{"formula": "Li4CaP2", "sg": "R-3m", "case": "(0001) surface", "xc": "r²SCAN", "surface energy [J/m2]": 0.52}
{"formula": "Zr2ZnN(10-10) slab", "sg": "P6_3/mmc", "xc": "r²SCAN", "surface energy [J/m2]": 1.43}
{"formula": "Mg2ZnO3(010) slab", "sg": "Cmc2_1", "xc": "r²SCAN", "surface energy [J/m2]": 1.36}
{"formula": "RbAg3Sb2(201) slab", "sg": "C2/m", "xc": "r²SCAN", "surface energy [J/m2]": 0.28}
{"formula": "NaCa8SmTi10Si10O50(010) slab", "sg": "P1", "xc": "r²SCAN", "remark": "may be polar", "surface energy [J/m2]": 1.45}
{"formula": "BiAl(BO3)2(10-14) slab", "sg": "R-3", "xc": "r²SCAN", "surface energy [J/m2]": 0.63}
{"formula": "Sr3Bi2O", "sg": "Pbam", "case": "(130) surface", "xc": "r²SCAN", "surface energy [J/m2]": 0.56}
{"formula": "Si2BSb(101) slab", "sg": "I-42d", "case": "another termination", "xc": "r²SCAN", "surface energy [J/m2]": 1.18}